Calculated properties

low-cristobalite SiO2(101) with 4.9 NH2 per square nanometre, etch step (*O)2SiF2 + H2O(g) → (*O)SiF2(OH) + *OH (H2O breaking the Si-O back bond; once the site has reacted with 1 HF), cell area 1.63 nm² by r²SCAN+rVV10 (remark: the surface is metastable, as it has a lower form) -> position of the slab's highest filled level prior to reaction, with the vacuum level set to zero -6.10 eV, lowest unoccupied orbital energy of the initial slab on the absolute vacuum scale -0.73 eV, change in outward dipole moment per cell from the initial surface to the adsorbed products -0.21 e Å